Task: estimate the LAK on r2SCAN geometries result for an In atom (with a share of the trapped electrons; neighbours O at 2.11, 2.22 and 2.25 Å; nearest metal In at 2.92 Å; 2.64 Å from the defect) at interstitial H (charge -1; as a hydroxyl; nearest metals Ga at 2.3 Å, Ga at 2.5 Å, In at 2.6 Å, In at 3.1 Å and In at 3.2 Å) in non-crystalline In–Ga–Zn oxide with [In]:[Ga]:[Zn] = 3:2:1 (remark: such values missed their lab check, which had only other elements; a learned potential made the glass; metals trap two of the electrons, and in HSE06 such forms are almost never as stable as charge +1; includes a lasting rearrangement of the glass).
Answer: ¹¹⁵In nuclear quadrupole coupling constant (C_Q) -353 MHz and EFG asymmetry parameter η 0.29

Q: What does LAK on r2SCAN geometries give for an In atom (bonded to 5 O at 2.06 to 2.29 Å) in amorphous InZnO_x (In/Zn = 5/1) (defect-free, melt-quenched sample 4) (remark: such values missed their lab check, which had only other elements; a learned potential made the glass)?
A: The ¹¹⁵In nuclear quadrupole coupling constant (C_Q) is -202 MHz.